Calculated properties

MACE-MPA-0 (machine-learned potential) gives a neutral vacancy on the platinum sublattice (6-fold site) in monoclinic Sr2CaPt8Pd [No. 12] (36-atom simulation cell, with respect to the elemental phases) an E_f of 0.8 eV. r2SCAN+rVV10 gives a neutral vacancy on the silver sublattice in monoclinic Rb2AgCl7 [No. 12] (40-atom simulation cell, with respect to the elemental phases) an E_f of 2.6 eV.